| formula | space group | system | theory | remark | result |
|---|---|---|---|---|---|
| gas-phase reaction GeMe3(NEt2) → GeHMe3 + EtN=CHMe | - | - | ωB97M(2)//PBE0-D3(BJ) | not checked against measurements | activation enthalpy at 298 K (one step) 315.7 kJ/mol |
| Hf (hafnium) | P6₃/mmc, No. 194 | interstitial helium atom at an I₂-type stacking fault on (0001) | DFT (r2SCAN) | - | distance from He to its nearest atom (on the lowest site in the fault) 2.144 Å; distance from He to its nearest atom (far from the fault) 1.998 Å; relaxation volume (far from the fault) 7.1 Å³ |
| clean (111) surface of platinum | - | surface Pt atom (bonded to 9 Pt, and to Ru of the adsorbate; level with the adsorbate-free surface's top heavy atom) beside the adsorbed product of the step Ru(dmbd)(CO)3 → C9H9O3Ru* + H* (Ru(dmbd)(CO)3 dissociates at a C-H bond of one of the diene's methyls; dmbd = 2,3-dimethylbutadiene), adsorbed at an areal density of 0.94/nm² | r2SCAN ΔSCF on r2SCAN+rVV10 geometries | its lab check passed, but had no case like this; the program warned about the relaxation's electronic state; the product may have lower forms | core-level Pt 4f7/2 binding energy (from the Fermi level, calibrated to one measured line) 70.91 eV; core-level Pt 4f7/2 binding-energy shift (relative to the substrate's own line) -0.15 eV; initial-state part of the Pt 4f7/2 shift (relative to the substrate's own line) -0.32 eV; final-state (screening) part of the Pt 4f7/2 shift (relative to the substrate's own line) 0.17 eV |
| CCHCHCCHCC/Rh(211) | - | - | rev-vdW-DF2 | - | net Bader charge on the adsorbate -1.05 e; work function change on adsorption (one adsorbate per 1.07 nm²) -0.52 eV; highest harmonic wavenumber of the adsorbate 3008 cm-1 |
| isolated neutral Cl–Br diatomic system | - | b = 0 trajectory on the lowest electronic state found, as a function of relative translational energy | scalar-relativistic Hartree-Fock | not checked against measurements | distance of closest approach (at 1000 eV) 0.526 Å; distance of closest approach (at 3000 eV) 0.3507 Å |
| clean (111) surface of iridium | - | O atom (bonded to N) of intact adsorbed NO, adsorbed at an areal density of 0.98/nm² | r2SCAN+rVV10 | - | bond length O-N 1.21 Å; height above the adsorbate-free surface's top heavy atom 2.6 Å |
| Si₂N₂O (disilicon dinitride oxide) | Cmc2₁, No. 36 | vacancy on the silicon sublattice (VSi), defect charge +1, electron spin 1/2, point symmetry ~C1 | DD-PBE0 on HSE06 geometries | the state is in doubt | net spin on all the N atoms 0.17 electrons; net spin on all the O atoms 0.84 electrons; net spin on all the Si atoms -0.01 electrons |
| gas-phase ligand exchange between TiCl₄ and SiH₂Cl₂ to form TiHCl₃ and SiHCl₃ | - | - | ωB97X-D3(BJ) | - | Ti-Cl distance (reacting bond in the first reactant) 2.16 Å; Ti-Cl Mayer bond order (reacting bond in the first reactant) 1.20; Hirshfeld charge on the Ti in the first reactant 0.42 e; Si-H distance (reacting bond in the second reactant) 1.47 Å; Si-H Mayer bond order (reacting bond in the second reactant) 0.94; Hirshfeld charge on the Si in the second reactant 0.35 e |
| Al/Ni-terminated NiAl(110) with adsorbed CH₃CCH | - | - | detailed balance with unit sticking on RPBE//rev-vdW-DF2 | the same calculation in rev-vdW-DF2 missed its lab check on binding energies | log10 of the desorption rate constant in s⁻¹ (200 °C) 5.8; log10 of the desorption rate constant in s⁻¹ (300 °C) 7.8; log10 of the desorption rate constant in s⁻¹ (400 °C) 9.2 |
| a shorted capacitor of wurtzite AlN (0001) between Ni(110) electrodes | - | 8 cation planes thick, fcc Ni strained to fit the film, abrupt single-domain model, at the interface that the polarization points toward | r2SCAN+rVV10 | not checked against measurements | areal density of contacts from the film's Al to the electrode's Ni 24.0 per nm²; shortest length of contacts from the film's Al to the electrode's Ni 2.31 Å; mean length of contacts from the film's Al to the electrode's Ni 2.58 Å |
| Cu (copper) | Fm3̄m, No. 225 | decohesion between adjacent (311) planes, bulk interplanar distance at the cut d = 1.08 Å | DFT (r2SCAN) | - | rigid separation energy (at a rigid opening of 1.4 Å) 2.532 J/m²; rigid separation energy (at a rigid opening of 1.9 Å) 3.090 J/m²; rigid separation energy (at a rigid opening of 2.6 Å) 3.506 J/m²; rigid separation energy (at a rigid opening of 3.6 Å) 3.725 J/m²; rigid separation energy (rigidly separated, far apart) 3.806 J/m² |
| bare m-ZrO₂(1̄11) surface | - | surface Zr atom (bonded to 6 O, and to O of the adsorbate; 1.4 Å below the adsorbate-free surface's top heavy atom) beside intact adsorbed MoO2Cl2, adsorbed at an areal density of 0.75/nm² | HSE06 ΔSCF on r2SCAN+rVV10 geometries | its lab check passed, but had no case like this; at best metastable, as a reacted form is lower; less sure for a transition metal in a compound | core-level Zr 3d5/2 binding-energy shift (relative to the substrate's own line) -0.06 eV |
| β-silicon nitride | - | substitutional manganese on the silicon site (MnSi), charge 0, spin 3/2, about Cs symmetry, nucleus: N with 2 Si at 1.75 Å and 1 Mn at 1.80 Å, 1.8 Å from the atom with the most spin | r2SCAN on HSE06 geometries | in a test radical the isotropic part was over 25% off the all-electron value | isotropic ¹⁴N hyperfine coupling a -3.66 MHz; axial ¹⁴N hyperfine coupling b (A∥ = a + 2b) -0.90 MHz |
| N/Ti-terminated TiN(100) with adsorbed HCHO | - | - | detailed balance with unit sticking on r2SCAN+rVV10//rev-vdW-DF2 | the same calculation in rev-vdW-DF2 missed its lab check on binding energies | log10 of the desorption rate constant in s⁻¹ (200 °C) 0.1; log10 of the desorption rate constant in s⁻¹ (300 °C) 3.0; log10 of the desorption rate constant in s⁻¹ (400 °C) 5.1 |
| dried amorphous SiO₂ surface exposing strained Si sites (free OH density 1.4 nm⁻²) | - | reaction O-H* + SnCl4 → O-SnCl3* + HCl, 1.45 nm² supercell, gas pressure 10 Pa | transition-state theory on r2SCAN+rVV10 | this method missed its lab check on sticking probabilities; one patch of a glass that a learned potential made; the slab has a lower form; with estimated vibrations | log10 of the net rate per site in s⁻¹, ignoring competing reactions (150 °C) -2.3; log10 of the net rate per site in s⁻¹, ignoring competing reactions (250 °C) -1.9; log10 of the net rate per site in s⁻¹, ignoring competing reactions (350 °C) -1.5; log10 of the net rate per site in s⁻¹, ignoring competing reactions (450 °C) -1.2 |
| anatase cell of 16 TiO₂ units with 1 Al and 1 Sb occupying Ti positions | - | stress-free Pmm2 phase, lowest-energy configuration sampled, parent anatase axes ordered a ≤ b | DFT-PBEsol | the same calculation in r2SCAN+rVV10 missed its lab check | soft-mode frequency along a 246 cm-1; soft-mode frequency along b 201 cm-1; soft-mode frequency along c 313 cm-1; soft-mode share of the ionic permittivity along a 0.59; soft-mode share of the ionic permittivity along b 0.18; soft-mode share of the ionic permittivity along c 0.24 |
| CH₃CH(a) → CH₃C(a) + H(a) on RhAl(110)-Al/Rh | - | - | harmonic transition-state theory on RPBE//rev-vdW-DF2 | - | log10 of the forward rate constant in s⁻¹ (200 °C) 7.4; log10 of the forward rate constant in s⁻¹ (300 °C) 8.4; log10 of the forward rate constant in s⁻¹ (400 °C) 9.2; log10 of the backward rate constant in s⁻¹ (300 °C, per site at unit coverages) 5.1 |
| amorphous InGaZnO4 (cooled at 3 K/ps) | - | O atom (neighbours Ga at 1.86 Å (which has 4 O), Ga at 1.98 Å (5 O), In at 2.23 Å (5 O), In at 2.26 Å (5 O); 2.31 Å from the defect) at an O vacancy holding one H (charge +1; as H on metal; the missing O was bonded to 3 In; nearest metals In at 1.9 Å, In at 2.2 Å, In at 2.3 Å, Ga at 2.9 Å and Ga at 3.5 Å) | HSE06 ΔSCF on r2SCAN geometries | not checked against measurements; a learned potential made the glass; without the cell's charged background, about 0.2 eV higher per unit of positive charge | core-level O 1s binding-energy shift (relative to its element's mean in the defect-free film) 0.56 eV |
| Cu₂O(100) model of the Cu native oxide, with 5.6 bridging OH sites per nm² | - | HfCl4 adsorbed on a full inhibitor layer of ethanol (bound by EtOH + OH* → C2H5O* + H2O; 5.6 per nm²), less one molecule per cell,, 1.43 nm² supercell, gas pressure 10 Pa | transition-state theory on HSE06-D3(BJ)//r2SCAN+rVV10 | not checked against measurements; with estimated vibrations | log10 of the equilibrium fractional coverage by the intact molecule, ignoring reactions (250 °C) -2.7 |
| gas-phase oxidative addition Cu(hfac) + Si2H6 → Cu(SiH3)2(hfac) | - | hfac: hexafluoroacetylacetonate | ωB97M-V//ωB97X-D3(BJ) | - | Eckart tunneling factor at the highest transition state (100 °C) 1; Eckart tunneling factor at the highest transition state (200 °C) 1; Eckart tunneling factor at the highest transition state (300 °C) 1; Eckart tunneling factor at the highest transition state (400 °C) 1 |
| the gas-phase dissociative electron attachment e⁻ + SnHEt3 → SnEt3 + H⁻ | - | - | ωB97M-V//ωB97X-D3(BJ) | not checked against measurements | thermochemical threshold energy at 0 K 2.45 eV |
| e + NbOF₂ → O + NbF₂+ + 2e (dissociative ionization, gas phase) | - | - | r2SCAN-D4//ωB97X-D3(BJ) | not checked against measurements | thermochemical threshold energy at 0 K 15.65 eV |
| O-vacancy center near the interface of a nitrided SiO₂ gate dielectric on polar-oriented 4H-SiC | - | 0.9 Å into the amorphous SiO₂ film, measured from interface 1 (Si-polar (0001) surface of 4H-SiC in contact with nitrided SiO₂), site with 2-fold coordination to Si | DFT (r2SCAN) | one site in one model; one charge is only metastable; the same calculation in HSE06 missed its lab check | transition level above valence band of 4H-SiC (+2/0) -0.13 eV; transition level above valence band of 4H-SiC (+1/0) -0.26 eV |
| rock salt GaN with Ca on 16.7% of the cation sites and Ta on 8.33% of the cation sites | - | stress-free, one quasi-random Ga36Ca8Ta4N48 cell | r2SCAN+rVV10 | - | effective coordination number of N 4.2; mean bond length of N 2.063 Å |
| wurtzite ZnO | P63mc | Ta on Zn's site, charge +3, no free-carrier scattering, 1e20 defects/cm³ | r2SCAN + T-matrix and Boltzmann transport | this method missed its lab check on dopants that give free carriers; the longest shear waves are probably too slow | mean phonon-defect scattering rate from the mass change alone (0.5 THz) 0.042 ns⁻¹; mean phonon-defect scattering rate from the mass change alone (1 THz) 0.80 ns⁻¹ |
| MeSO3H adsorbed on W(110), with half a layer of O in threefold hollows (2×1) | - | not dissociated, surface concentration 0.88E14 cm-2 | rev-vdW-DF2 | not checked against measurements; at best metastable, as a reacted form is lower in r2SCAN+rVV10 | adsorption energy (negative if bound) -0.99 eV |
| gaseous Htriaz | - | name: 1,3-diisopropyltriazene | binary-encounter-Bethe (BEB) theory on Hartree-Fock orbitals with an ωB97M-V threshold | not checked against measurements | electron-impact ionization rate coefficient (Maxwellian electrons, kT = 2 eV) 4.1e-16 m³/s; electron-impact ionization rate coefficient (Maxwellian electrons, kT = 3 eV) 3.3e-15 m³/s; electron-impact ionization rate coefficient (Maxwellian electrons, kT = 5 eV) 2.3e-14 m³/s; electron-impact ionization rate coefficient (Maxwellian electrons, kT = 10 eV) 1.3e-13 m³/s |
| an isolated pair of neutral N and Rb atoms | - | lowest electronic state found, relative to the separate atoms | scalar-relativistic CCSD(T) | not checked against measurements | interaction energy (0.15 Å apart) 8686.9 eV; interaction energy (0.2 Å apart) 5034.7 eV; interaction energy (0.25 Å apart) 3261.1 eV; interaction energy (0.3 Å apart) 2187.2 eV; interaction energy (0.35 Å apart) 1497.9 eV; interaction energy (0.4 Å apart) 1055.2 eV |
| SiClOC(CH3)(CHC(CH3)(O)) adsorbed on Co/Si-terminated CoSi(100) | - | - | rev-vdW-DF2 | - | longest C-O bond length within the adsorbate 1.41 Å; O-Si bond length within the adsorbate 1.66 Å; Si-Cl bond length within the adsorbate 2.15 Å |
| a-In–Ga–Zn–O with cation ratio In:Ga:Zn = 2:2:1 | - | O atom (of a hydroxyl; neighbours Ga at 1.93 Å (which has 5 O), In at 2.19 Å (6 O); H at 1.001 Å; 1.0 Å from the defect) at interstitial H (charge -1; as a hydroxyl; nearest metals Ga at 2.3 Å, In at 2.5 Å, In at 2.7 Å, In at 2.9 Å and Zn at 3.2 Å) | HSE06 ΔSCF on r2SCAN geometries | a learned potential made the glass; metals trap two of the electrons, and in HSE06 such forms are almost never as stable as charge +1; without the cell's charged background, about 0.2 eV higher per unit of positive charge | core-level O 1s binding-energy shift (relative to its element's mean in the defect-free film) 0.50 eV |
| otherwise clean silicon (001)-(2×1) surface | - | reaction PH* → P* + H* (decomposition of an adsorbed fragment; the group's H moves to a surface Si atom that is two bonds from its site) bridging the two atoms of one dimer (Si and Si), in-plane supercell area 2.36 nm² | RPBE//r2SCAN+rVV10 | r2SCAN+rVV10 missed its lab check on barriers; the path was followed in a higher electronic state | activation barrier 0.89 eV; reverse barrier 0.77 eV |
| perovskite BaTiO3 with 1 Ba vacancy and 1 O vacancy in 8 formula units | - | lowest arrangement found, stress-free, space group Cm, pseudocubic axes a ≤ b ≤ c | r2SCAN+rVV10 | this method missed its lab check; the cell is polar, so this may be a frozen ferroelectric's response | soft-mode frequency along a 196 cm-1; soft-mode frequency along b 196 cm-1; soft-mode frequency along c 168 cm-1; soft-mode share of the ionic permittivity along a 0.18; soft-mode share of the ionic permittivity along b 0.18; soft-mode share of the ionic permittivity along c 0.18 |